Crystal; Space group; Case; Theory; Remark; Surface energy [J/m²]
tetragonal Fe-Co-Pt compound FeCoPt; I4mm; (100) slab, 5.3 Å thick layer; HSE; doubtful: it includes the strain energy of another functional's geometry; 1.70
Hf3PTe3; P21/m; (010) surface, 9.6 Å film; rev-vdW-DF2; doubtful: it includes the strain energy of another functional's geometry; 1.16
tetragonal ScAl₂Si (scandium aluminum silicide); I4̄m2; (100) slab, 3.9 Å thick layer; HSE; doubtful: it includes the strain energy of another functional's geometry; 1.29
rhombohedral B₄PAsSb₂; R3m; (112̄0) slab, 8.7 Å thick layer; DFT-LDA; doubtful: it includes the strain energy of another functional's geometry; 1.48
Sc5HfN6; C2/m; (010) surface, 9.5 Å film; HSE; doubtful: it includes the strain energy of another functional's geometry; 2.88
Ta2NbW5; I4/mmm; (100) surface, 4.5 Å film; PET-MAD-S 1.6 (machine-learned potential); -; 3.15
orthorhombic Ti₂MoGe₂Si₄; C222; (001) slab, 6.5 Å thick layer; HSE; doubtful: it includes the strain energy of another functional's geometry; 2.25
tetragonal Pd-Au-Zn compound Pd₃AuZn₄; P4/mmm; (110) slab, 4.1 Å thick layer; PET-OMat-S (machine-learned potential); -; 1.08
orthorhombic Fe-Ni compound Fe₂Ni; Cmcm; (001) slab, 6.8 Å thick layer; GGA-PBEsol; -; 2.70
monoclinic Pd-Au-In compound PdAu₃In₂; C2/m; (001) slab, 8.9 Å thick layer; HSE12s; doubtful: it includes the strain energy of another functional's geometry; 0.76
Ti3Fe2Ga; P4/mmm; (101) surface, 8.3 Å film; GGA-PBEsol; -; 2.47
Li2ZnSi; F-43m; (110) surface, 6.3 Å film; optPBE-vdW; doubtful: it includes the strain energy of another functional's geometry; 0.79
tetragonal Ba₂ScO₄ (barium scandium oxide); I4/mmm; (001) slab, 13.2 Å thick layer; r²SCAN; -; 0.53
monoclinic Ti-Mo compound TiMo₃; P2₁/m; (010) slab, 8.8 Å thick layer; DFT-LDA; doubtful: it includes the strain energy of another functional's geometry; 3.07
orthorhombic Zr₂IrPtSi₂ (zirconium iridium platinum silicide); Pmn2₁; (100) slab, 5.8 Å thick layer; r²SCAN; -; 2.46
hexagonal Sr-Pt-Bi compound Sr₆PtBi₂; P6̄2m; (101̄0) slab, 7.6 Å thick layer; PET-OMat-S (machine-learned potential); -; 0.36
Mn4FePtNi4; P4/m; (110) surface, 18.8 Å film; GGA-PBEsol; doubtful: the cells may differ in a second way, such as a distortion that only some of them made, so their differences needn't come from the stated change; 2.18
cubic Ba-Sr-Ag-Bi compound BaSrAgBi; F4̄3m; (110) slab, 11.5 Å thick layer; GAM; doubtful: it includes the strain energy of another functional's geometry; 0.39
TiNb3Ga2; Cmmm; (010) surface, 13.0 Å film; GGA-PBEsol; -; 1.84
tetragonal ThCuPO; P4/nmm; (100) slab, 3.9 Å thick layer; GGA-PBEsol; -; 1.41
hexagonal CaHSBr; P6₃mc; (112̄0) slab, 4.3 Å thick layer; HSE; -; 0.23
monoclinic Fe-Co-Ni compound FeCo₄Ni₈; C2/m; (100) slab, 11.7 Å thick layer; EAM (force field); -; 2.19
tetragonal Fe-Co-Ni compound Fe₃Co₂Ni₃; P4mm; (110) slab, 6.9 Å thick layer; r²SCAN; -; 2.47
AgAlO2; Pna21; (100) surface, 5.3 Å film; r2SCAN+D3(BJ)-ATM; -; 0.89